DFT results

gamma-MoC(11-20) slab (P-6m2), slab: large; r2SCAN; adsorption energy of H2O by r2SCAN -1.16 eV; adsorption energy of NH3 by r2SCAN -1.40 eV; adsorption energy of H2O less that of NH3 by r2SCAN 0.24 eV
orthorhombic Mo2C(121) slab, slab: large; r2SCAN; adsorption energy of H2O by r2SCAN -1.14 eV; adsorption energy of NH3 by r2SCAN -1.62 eV; adsorption energy of H2O less that of NH3 by r2SCAN 0.48 eV
Os3Ir(010) slab (Pmmn); r2SCAN; adsorption energy of H2O by r2SCAN -0.65 eV; adsorption energy of NH3 by r2SCAN -1.24 eV; adsorption energy of H2O less that of NH3 by r2SCAN 0.59 eV
Ir2CuB2 (P-3m1), slab: large; r2SCAN (remark: −0.45 eV on another face); adsorption energy of H2O by r2SCAN -1.04 eV
MgNiIr5CdB2 (P2/m); r2SCAN (remark: −0.98 eV and −0.62 eV on other faces); adsorption energy of H2O by r2SCAN -1.07 eV
Ni9Si2As (Cmmm); r2SCAN; adsorption energy of H2O by r2SCAN -0.38 eV; adsorption energy of NH3 by r2SCAN -0.88 eV; adsorption energy of H2O less that of NH3 by r2SCAN 0.50 eV
Ni4IrPd3(201) slab (P4/mmm), slab: large; r2SCAN; adsorption energy of H2O by r2SCAN -0.53 eV; adsorption energy of NH3 by r2SCAN -0.95 eV; adsorption energy of H2O less that of NH3 by r2SCAN 0.42 eV
δ-Ni2Si(210) slab, slab: large; r2SCAN; adsorption energy of H2O by r2SCAN -0.46 eV; adsorption energy of NH3 by r2SCAN -0.92 eV; adsorption energy of H2O less that of NH3 by r2SCAN 0.46 eV
RuB2(10-11) slab (R-3m), slab: large; r2SCAN; adsorption energy of H2O by r2SCAN -0.79 eV; adsorption energy of NH3 by r2SCAN -1.65 eV; adsorption energy of H2O less that of NH3 by r2SCAN 0.86 eV
WCo3Ni2(0001) slab (P-62m), slab: large; r2SCAN; adsorption energy of H2O by r2SCAN -0.94 eV; adsorption energy of NH3 by r2SCAN -1.41 eV; adsorption energy of H2O less that of NH3 by r2SCAN 0.47 eV
Cu15Sb4BSe20(310) slab (I-4), slab: large; r2SCAN; adsorption energy of H2O by r2SCAN -0.53 eV; adsorption energy of NH3 by r2SCAN -1.38 eV; adsorption energy of H2O less that of NH3 by r2SCAN 0.85 eV
CuPt-type PtAg(0001) slab, slab: large; r2SCAN; adsorption energy of H2O by r2SCAN -0.26 eV
Ag14AlSn(100) slab (Amm2), slab: large; r2SCAN; adsorption energy of H2O by r2SCAN -0.36 eV; adsorption energy of NH3 by r2SCAN -0.69 eV; adsorption energy of H2O less that of NH3 by r2SCAN 0.32 eV
AgCu4Pt3O8(21-1) slab (P2/m), slab: large; r2SCAN; adsorption energy of H2O by r2SCAN -1.35 eV; adsorption energy of NH3 by r2SCAN -2.09 eV; adsorption energy of H2O less that of NH3 by r2SCAN 0.74 eV